DFT results

At the DFT (r2SCAN) level, Ba₃Sn₈Bi in P3m1, #156 shows a 450 nm reflectance of 63 %, a 550 nm reflectance of 66 %, a 633 nm reflectance of 67 % and a 650 nm reflectance of 67 %.

According to DFT (r2SCAN), Y₂PdPtGa₄ in Amm2, #38 has a 450 nm reflectance of 47 %, a 550 nm reflectance of 51 %, a 633 nm reflectance of 55 % and a 650 nm reflectance of 55 %.

At the r2SCAN+rVV10 level, Th₆RuTe₂ in P-62m, #189 shows a 450 nm reflectance of 56 %, a 550 nm reflectance of 67 %, a 633 nm reflectance of 72 % and a 650 nm reflectance of 72 %.

At the DFT (r2SCAN) level, WMn₅ in F-43m, #216 shows a 450 nm reflectance of 60 %, a 550 nm reflectance of 63 %, a 633 nm reflectance of 64 % and a 650 nm reflectance of 64 %.

At the DFT (r2SCAN) level, Y₂IrSi in P2₁/m, #11 shows a 450 nm reflectance of 39 %, a 550 nm reflectance of 44 %, a 633 nm reflectance of 52 % and a 650 nm reflectance of 53 %.

At the DFT (r2SCAN) level, MnFe₂Zn in P4/mmm, #123 shows a 450 nm reflectance of 53 %, a 550 nm reflectance of 57 %, a 633 nm reflectance of 58 % and a 650 nm reflectance of 58 %.

According to DFT (r2SCAN), TiMo₂ in Fmmm, #69 has a 450 nm reflectance of 54 %, a 550 nm reflectance of 60 %, a 633 nm reflectance of 62 % and a 650 nm reflectance of 62 %.

According to DFT (r2SCAN), NbVAs in Pnma has a 450 nm reflectance of 53 %, a 550 nm reflectance of 54 %, a 633 nm reflectance of 58 % and a 650 nm reflectance of 59 %.

At the DFT (r2SCAN) level, Sr₂Zn₁₅Al₂ in R-3m, #166 shows a 450 nm reflectance of 74 %, a 550 nm reflectance of 73 %, a 633 nm reflectance of 70 % and a 650 nm reflectance of 69 %.

At the DFT (r2SCAN) level, TaNbS in P4/nmm, #129 shows a 450 nm reflectance of 44 %, a 550 nm reflectance of 52 %, a 633 nm reflectance of 56 % and a 650 nm reflectance of 57 %.

According to DFT (r2SCAN), LaPt₂Sn₂ in P2₁/m, #11 has a 450 nm reflectance of 38 %, a 550 nm reflectance of 50 %, a 633 nm reflectance of 54 % and a 650 nm reflectance of 54 %.

At the DFT (r2SCAN) level, FePd₂Ag in P4/mmm, #123 shows a 450 nm reflectance of 61 %, a 550 nm reflectance of 59 %, a 633 nm reflectance of 54 % and a 650 nm reflectance of 54 %.

According to DFT (r2SCAN), Hf₈CN₄ in R-3m, #166 has a 450 nm reflectance of 50 %, a 550 nm reflectance of 52 %, a 633 nm reflectance of 53 % and a 650 nm reflectance of 53 %.

At the DFT (r2SCAN) level, La₂Pd₃Cu in Pmm2, #25 shows a 450 nm reflectance of 50 %, a 550 nm reflectance of 49 %, a 633 nm reflectance of 45 % and a 650 nm reflectance of 45 %.

According to r2SCAN+rVV10, SeBr2Cl3F6 in C2/m has a 450 nm reflectance of 28 %, a 550 nm reflectance of 29 %, a 633 nm reflectance of 32 % and a 650 nm reflectance of 34 %.

According to DFT (r2SCAN), Zr₄ZnGa in I422, #97 has a 450 nm reflectance of 59 %, a 550 nm reflectance of 58 %, a 633 nm reflectance of 56 % and a 650 nm reflectance of 56 %.

At the DFT (r2SCAN) level, RhPtZn₄Ge₂ in P-6m2, #187 shows a 450 nm reflectance of 52 %, a 550 nm reflectance of 53 %, a 633 nm reflectance of 53 % and a 650 nm reflectance of 53 %.

According to DFT (r2SCAN), Ca2Ni7P4 in Pmn21 has a 450 nm reflectance of 39 %, a 550 nm reflectance of 50 %, a 633 nm reflectance of 55 % and a 650 nm reflectance of 55 %.

At the DFT (r2SCAN) level, TiNb₄Zn in P4/mmm, #123 shows a 450 nm reflectance of 55 %, a 550 nm reflectance of 55 %, a 633 nm reflectance of 60 % and a 650 nm reflectance of 61 %.

At the DFT (r2SCAN) level, LaCo2B2N in I4/mmm shows a 450 nm reflectance of 51 %, a 550 nm reflectance of 51 %, a 633 nm reflectance of 53 % and a 650 nm reflectance of 54 %.

At the DFT (r2SCAN) level, Mg₆PtZn in I4/mmm, #139 shows a 450 nm reflectance of 80 %, a 550 nm reflectance of 82 %, a 633 nm reflectance of 82 % and a 650 nm reflectance of 82 %.

According to DFT (r2SCAN), V₂CrMn₃ in P4/mmm, #123 has a 450 nm reflectance of 44 %, a 550 nm reflectance of 46 %, a 633 nm reflectance of 54 % and a 650 nm reflectance of 54 %.

At the DFT (r2SCAN) level, Ba2PtAu3Ge4 in P-4m2 shows a 450 nm reflectance of 43 %, a 550 nm reflectance of 56 %, a 633 nm reflectance of 52 % and a 650 nm reflectance of 52 %.

According to DFT (r2SCAN), Sc3Mg2Al in P-3m1 has a 450 nm reflectance of 52 %, a 550 nm reflectance of 58 %, a 633 nm reflectance of 58 % and a 650 nm reflectance of 58 %.